With r²SCAN, we obtain for Sc2GeO5 (C2/c) a shear modulus of 67 GPa and a tensile modulus of 176 GPa.